Computed values

Q: What does r2SCAN+rVV10 give for Mn₃AlAs₃ (C222₁, No. 20)?
A: The ρ_calc is 4.72 g/cm³, the formation energy with respect to competing phases is 121 meV/atom and the cohesive energy per atom is 3.68 eV per atom.

Q: What does r2SCAN+rVV10 give for Sr3As4O12Cl2 (P-3)?
A: The ρ_calc is 4.27 g/cm³, the formation energy with respect to competing phases is 36 meV/atom and the cohesive energy per atom is 4.71 eV per atom.

Experimentally, NaSbO3 (R-3) has a density of 4.8 g/cm³ (powder, commercial grade, about 95% pure).
Task: estimate the r2SCAN result for ilmenite sodium antimonate.
Answer: ρ_calc 4.94 g/cm³, formation energy with respect to competing phases -86 meV/atom and cohesive energy per atom 4.22 eV per atom

Task: estimate the r2SCAN result for In₂N (R3m, No. 160).
Answer: ρ_calc 6.96 g/cm³, cohesive energy per atom 3.23 eV per atom and density of states at the Fermi energy 0.13 per eV per atom

As measured, SnO (P4/nmm) has a cohesive energy of 4.3 eV per atom (heat of atomization of crystalline solid). As measured, SnO (tP4, P4/nmm) has a density of 6.45 g/cm³.
Task: estimate the r2SCAN result for α-tin monoxide (P4/nmm, No. 129) (spin-restricted).
Answer: ρ_calc 6.25 g/cm³ and cohesive energy per atom 4.41 eV per atom

Task: estimate the r2SCAN result for Sc₂Ti₃N₆ (C2/m, No. 12).
Answer: ρ_calc 4.37 g/cm³, formation energy with respect to competing phases 50 meV/atom and cohesive energy per atom 6.45 eV per atom

Task: estimate the r2SCAN+U result for CoScZrO₅ (P1̄, No. 2).
Answer: ρ_calc 5.29 g/cm³ and formation energy with respect to competing phases 67 meV/atom

Task: estimate the r2SCAN+rVV10 result for NbVS₄ (Pmma, No. 51).
Answer: ρ_calc 4.04 g/cm³, formation energy with respect to competing phases 38 meV/atom and cohesive energy per atom 5.13 eV per atom

Q: What does r2SCAN give for MgBeH₄ (Pnma, No. 62)?
A: The ρ_calc is 1.15 g/cm³, the formation energy with respect to competing phases is -1 meV/atom and the cohesive energy per atom is 2.65 eV per atom.

As measured, FeSbTe (P21/c) has a density of 7.97 g/cm³ (arsenopyrite type, 298 K, X-ray density).
Q: What does r2SCAN give for FeSbTe (P2₁/c, No. 14)?
A: The ρ_calc is 8.24 g/cm³ and the cohesive energy per atom is 3.14 eV per atom.

Task: estimate the r2SCAN result for Ta₄O₅ (I4₁/amd, No. 141).
Answer: ρ_calc 12.10 g/cm³, formation energy with respect to competing phases 44 meV/atom, cohesive energy per atom 7.50 eV per atom and density of states at the Fermi energy 0.21 per eV per atom

Q: What does r2SCAN+rVV10 give for TiIr2O7 (P21/c)?
A: The ρ_calc is 8.66 g/cm³, the formation energy with respect to competing phases is 52 meV/atom, the cohesive energy per atom is 5.57 eV per atom and the density of states at the Fermi energy is 0.26 per eV per atom.

Q: What does r2SCAN give for RbSc₃In₃(NO₂)F₂₀ (P1, No. 1)?
A: The ρ_calc is 3.56 g/cm³ and the cohesive energy per atom is 4.70 eV per atom.

Q: What does r2SCAN give for PaNiAg4 (Cmcm)?
A: The ρ_calc is 11.32 g/cm³, the formation energy with respect to competing phases is 32 meV/atom, the cohesive energy per atom is 3.83 eV per atom and the density of states at the Fermi energy is 0.57 per eV per atom.

Q: What does r2SCAN+rVV10 give for NbRuS₄ (Pnma, No. 62)?
A: The ρ_calc is 5.18 g/cm³, the formation energy with respect to competing phases is 191 meV/atom, the cohesive energy per atom is 5.09 eV per atom and the density of states at the Fermi energy is 0.56 per eV per atom.

Q: What does r2SCAN+rVV10 give for Li₅AsO (C2/m, No. 12)?
A: The ρ_calc is 2.45 g/cm³, the formation energy with respect to competing phases is 28 meV/atom and the cohesive energy per atom is 3.30 eV per atom.